{"formula": "β-Ni2P2O7", "xc": "r2SCAN+U", "volumetric mass density [g/cc]": 4.18, "experiment": "density 4.1698 g/cm³ (β, single crystal, 853 K, X-ray density, high-temperature Weissenberg X-ray)"}
{"formula": "SrRhAsH", "sg": "P4/nmm, tetragonal", "xc": "r²SCAN", "volumetric mass density [g/cc]": 6.20, "energy above the convex hull of competing phases [meV per atom]": -5, "DOS(E_F) [per eV per atom]": 0.48}
{"formula": "K2PtZn", "sg": "P-3m1, trigonal", "xc": "r2SCAN+rVV10", "volumetric mass density [g/cc]": 4.48, "energy above the convex hull of competing phases [meV per atom]": 206, "energy of cohesion [eV per atom]": 2.52, "DOS(E_F) [per eV per atom]": 0.27}
{"formula": "HgPt2I6", "sg": "I4/mcm, tetragonal", "xc": "r2SCAN+rVV10", "volumetric mass density [g/cc]": 6.14, "energy of cohesion [eV per atom]": 2.55}